{"compound": "Mg3TeO6", "space_group": "R-3, #148", "method": "r2SCAN+rVV10", "density [g/cm³]": 4.50, "energy above competing phases [meV/atom]": -46, "cohesive energy [eV/atom]": 4.90, "observed": "density 4.47 g/cm³ (rhombohedral Mg3TeO6 type, X-ray density)"}
{"compound": "Zr3N2", "space_group": "R-3c, #167", "method": "DFT (r2SCAN)", "bulk modulus [GPa]": 206}
{"compound": "Ba3Ir(CN)3", "space_group": "P63/m, #176", "method": "DFT (r2SCAN)", "lattice thermal conductivity along a at 300 K by the Boltzmann equation in r2SCAN [W/(m K)]": 1.54, "lattice thermal conductivity along b at 300 K by the Boltzmann equation in r2SCAN [W/(m K)]": 1.54, "lattice thermal conductivity along c at 300 K by the Boltzmann equation in r2SCAN [W/(m K)]": 2.86, "free path beyond which half of the heat is carried at 300 K by the Boltzmann equation in r2SCAN [nm]": 35.2, "mean lattice thermal conductivity with one isotope of each element at 300 K by the Boltzmann equation in r2SCAN [W/(m K)]": 1.99, "share of the heat-carrying phonons' scattering that is by four-phonon collisions at 300 K by the Boltzmann equation in r2SCAN [%]": 21.0}
{"compound": "Ti2Mo2C3", "space_group": "C2/m, #12", "method": "DFT (r2SCAN)", "formation energy [eV/atom]": -0.6}